Computed values

Within r2SCAN meta-GGA, a Zn atom (bonded to 3 O and 1 H; to 4 O without the defect; 1.67 Å from the defect) at an O vacancy holding two H (charge 0; as two H on metals; the missing O was bonded to 2 Ga and 1 Zn; nearest metals Ga at 1.7 Å, Ga at 2.9 Å, Ga at 3.1 Å, Zn at 3.6 Å and Ga at 3.7 Å) in Ga-Zn-O in the amorphous phase (Ga:Zn at. ratio 1:1) (remark: not checked against measurements; a learned potential made the glass; includes a lasting rearrangement of the glass; with the core hole its sign may differ) is found to have a Zn 1s binding energy shift without final-state effects, relative to the Zn average in the defect-free film of 0.31 eV and a Zn 1s BE shift (initial state only, same atom, defective minus pristine) of 0.18 eV. Within r2SCAN meta-GGA, a Zn atom (bonded to 4 O; 2.88 Å from the defect) at interstitial H (charge -1; as a hydroxyl; nearest metals Zn at 2.5 Å, Zn at 2.5 Å, Zn at 2.6 Å, Zn at 2.6 Å and Zn at 2.9 Å) in Ga-Zn-O in the amorphous phase (Ga:Zn at. ratio 1:5) (remark: not checked against measurements; a learned potential made the glass; it may ionize in a larger cell; metals trap two of the electrons, and in HSE06 such forms are almost never as stable as charge +1; includes a lasting rearrangement of the glass; without the cell's charged background, about 0.2 eV higher per unit of positive charge; with the core hole its sign may differ) is found to have a Zn 1s binding energy shift without final-state effects, relative to the Zn average in the defect-free film of -0.19 eV and a Zn 1s BE shift (initial state only, same atom, defective minus pristine) of 0.15 eV. A Zn atom (bonded to 4 O; 3.40 Å from the defect) at interstitial H (charge +1; as a hydroxyl; nearest metals Zn at 2.3 Å, Ga at 2.5 Å, Ga at 2.6 Å, Zn at 2.7 Å and Ga at 3.1 Å) in amorphous phase of In-Ga-Zn-O with 1:3:6 cation stoichiometry was studied in r2SCAN meta-GGA (remark: not checked against measurements; a learned potential made the glass; without the cell's charged background, about 0.2 eV higher per unit of positive charge; with the core hole its sign may differ), where its Zn 1s binding energy shift without final-state effects, relative to the Zn average in the defect-free film equals -0.09 eV and its Zn 1s BE shift (initial state only, same atom, defective minus pristine) equals 0.04 eV. A Zn atom (bonded to 5 O; to 4 O without the defect; 3.86 Å from the defect) at interstitial H (charge -1; as H on metal; nearest metals Zn at 1.7 Å, In at 1.9 Å, In at 2.8 Å, Zn at 2.8 Å and Zn at 2.9 Å) in amorphous In-Zn oxide (In:Zn = 1:5) was studied in r2SCAN meta-GGA (remark: not checked against measurements; a learned potential made the glass; usually not the lowest form at this charge; without the cell's charged background, about 0.2 eV higher per unit of positive charge; with the core hole its sign may differ), where its Zn 1s binding energy shift without final-state effects, relative to the Zn average in the defect-free film equals -0.32 eV and its Zn 1s BE shift (initial state only, same atom, defective minus pristine) equals -0.13 eV. Within r2SCAN meta-GGA, a Zn atom (bonded to 4 O; 3.92 Å from the defect) at interstitial H (charge +1; as a hydroxyl; nearest metals In at 2.5 Å, In at 2.6 Å, Ga at 2.6 Å, Zn at 2.7 Å and In at 2.7 Å) in amorphous phase of In-Ga-Zn-O with 2:1:3 cation stoichiometry (remark: not checked against measurements; a learned potential made the glass; without the cell's charged background, about 0.2 eV higher per unit of positive charge; with the core hole its sign may differ) is found to have a Zn 1s binding energy shift without final-state effects, relative to the Zn average in the defect-free film of -0.08 eV and a Zn 1s BE shift (initial state only, same atom, defective minus pristine) of 0.12 eV. Within r2SCAN meta-GGA, a Zn atom (bonded to 4 O; 3.23 Å from the defect) at interstitial H (charge -1; as H on metal; nearest metals Ga at 1.6 Å, Zn at 2.0 Å, Ga at 3.1 Å, Zn at 3.1 Å and Zn at 3.2 Å) in amorphous Ga-Zn oxide (Ga:Zn = 5:1) (remark: not checked against measurements; a learned potential made the glass; usually not the lowest form at this charge; includes a lasting rearrangement of the glass; without the cell's charged background, about 0.2 eV higher per unit of positive charge; with the core hole its sign may differ) is found to have a Zn 1s binding energy shift without final-state effects, relative to the Zn average in the defect-free film of -0.33 eV and a Zn 1s BE shift (initial state only, same atom, defective minus pristine) of 0.01 eV. Within r2SCAN meta-GGA, a Zn atom (neighbours O at 1.88, 1.99 and 2.00 Å; H at 1.68 Å; nearest metal Zn at 2.80 Å; 1.68 Å from the defect) at an O vacancy with two H 4.3 Å away (charge 0; as two H on metals; the missing O was bonded to 4 In; the metals nearest to the vacant site are In at 2.2 Å, In at 2.7 Å, In at 2.7 Å, In at 2.9 Å and Zn at 3.0 Å) in amorphous In-Zn oxide (In:Zn = 1:2) (remark: not checked against measurements; a learned potential made the glass; includes a lasting rearrangement of the glass; with the core hole its sign may differ) is found to have a Zn 1s binding energy shift without final-state effects, relative to the Zn average in the defect-free film of 0.30 eV and a Zn 1s BE shift (initial state only, same atom, defective minus pristine) of 0.00 eV. A Zn atom (bonded to 4 O; 3.02 Å from the defect) at an O vacancy (charge +2; the missing O was bonded to 2 In and 1 Zn; nearest metals In at 2.1 Å, Zn at 2.4 Å, In at 3.0 Å, Zn at 3.0 Å and In at 3.2 Å) in amorphous In-Zn oxide (In:Zn = 2:1) was studied in r2SCAN meta-GGA (remark: not checked against measurements; a learned potential made the glass; includes a lasting rearrangement of the glass; without the cell's charged background, about 0.2 eV higher per unit of positive charge; with the core hole its sign may differ), where its Zn 1s binding energy shift without final-state effects, relative to the Zn average in the defect-free film equals 0.18 eV and its Zn 1s BE shift (initial state only, same atom, defective minus pristine) equals -0.07 eV. A Zn atom (bonded to 4 O; 2.52 Å from the defect) at interstitial H (charge -1; as a hydroxyl; nearest metals Ga at 2.3 Å, Zn at 2.5 Å, Ga at 2.7 Å, Zn at 2.8 Å and Ga at 2.9 Å) in amorphous Ga-Zn oxide (Ga:Zn = 2:1) was studied in r2SCAN meta-GGA (remark: not checked against measurements; a learned potential made the glass; metals trap two of the electrons; without the cell's charged background, about 0.2 eV higher per unit of positive charge; with the core hole its sign may differ), where its Zn 1s binding energy shift without final-state effects, relative to the Zn average in the defect-free film equals -0.04 eV and its Zn 1s BE shift (initial state only, same atom, defective minus pristine) equals 0.29 eV.